Simulation summary

Crystal; System; Method; Remark; Shortest Zn-Ni bond length between adsorbate and surface [Å]
ZnEt2 adsorbed on bare NiSi(010), in the setting Pnma, whose b is the shortest axis; not dissociated, surface concentration 0.44E14 cm-2; rev-vdW-DF2; "the thin slab distorts; the surface is metastable, as it has a lower form; at best metastable, as a reacted form is lower in r2SCAN+rVV10"; 2.42